With rev-vdW-DF2, we obtain for N adatom overlayer on Al-terminated CuAl2(001) (θ phase) (supercell area of 1.46 nm²) (remark: not checked against measurements; the surface itself rearranges; lies above a mixture of thinner and denser layers in rev-vdW-DF2) a ΔEf per adsorbate at 2.7 nm^-2 vs. N2(g), mean of -1.67 eV, a ΔEf per adsorbate at 5.5 nm^-2 vs. N2(g), mean of -1.70 eV, a ΔEf per adsorbate at 8.2 nm^-2 vs. N2(g), mean of -1.76 eV, a ΔEf per adsorbate at 11.6 nm^-2 vs. N2(g), mean of -1.66 eV, a ΔEf per adsorbate at 12.3 nm^-2 vs. N2(g), mean of -1.57 eV and a ΔEf per adsorbate at 13.0 nm^-2 vs. N2(g), mean of -1.54 eV. Calculations on a layer of adsorbed NH2 on Si-terminated hexagonal MoSi2(10-11) (supercell area of 1.07 nm²) with rev-vdW-DF2 (remark: not checked against measurements; the surface itself rearranges; may be far too high, as forms that rebuild the surface were set aside) yield an average formation energy per adsorbate at a coverage of 16.9 nm⁻², relative to gas-phase NH3 and H2 of -0.14 eV. Calculations on an adlayer of (CH3)3CN on Si-terminated Mo3Si(110) (2.03 nm² cell) with rev-vdW-DF2 (remark: not checked against measurements; a forced packing, past saturation; lies above a mixture of thinner and denser layers in rev-vdW-DF2) yield an average formation energy ΔE_form per adsorbed species at 4.4 adsorbates/nm², with gaseous CH4, NH3 and H2 as references of 2.99 eV. Calculations on iridium (211) substrate carrying an adsorbed layer of atomic nitrogen (supercell area of 1.09 nm²) with optB88-vdW//rev-vdW-DF2 yield a ΔEf per adsorbate at 0.9 nm^-2 vs. N2(g), mean of -0.60 eV, a ΔEf per adsorbate at 3.7 nm^-2 vs. N2(g), mean of -0.35 eV, a ΔEf per adsorbate at 5.5 nm^-2 vs. N2(g), mean of -0.16 eV, a ΔEf per adsorbate at 7.3 nm^-2 vs. N2(g), mean of 0.01 eV and a ΔEf per adsorbate at 9.1 nm^-2 vs. N2(g), mean of 0.14 eV.